compound	space group	system	functional	remark	result
hafnium silicate	-	diffusion of interstitial Cu, zircon-type, +1 charge state	RPA+ on HSE06's orbitals	this method missed its lab check	migration barrier along [0 0 1] 0.05 eV
Ca-Cu compound CaCu5	P6/mmm, #191	(10-11) surface, top layer Cu, then Cu and Cu and, on the other side, top layer CaCu2, then Cu	r2SCAN	-	mean surface energy γ 1.42 J/m²; directionally averaged mean tensile surface stress f 1.3 N/m
NaNbS2 (sodium niobium sulfide)	P63/mmc, #194	(10-10) surface, top layer a half-occupied layer of NaNb, then S	r2SCAN	-	WF 3.18 eV
Ti2O(PO4)2	P-1, #2	Li_i	r2SCAN with HSE06 band edges	further charges may be stable	E_ZPL (hole capture, initial charge 0) 3.49 eV; E_rel (h⁺ capture at q = 0) 0.93 eV; average phonon energy for hole capture in charge state 0 108 meV; Huang–Rhys factor (lower bound) for hole capture in the 0 charge state 8.6; classical nonradiative hole-trapping barrier (defect charge 0 before capture) 1.77 eV; PL band maximum ħω_max for radiative capture of a VBM hole in charge state 0 2.56 eV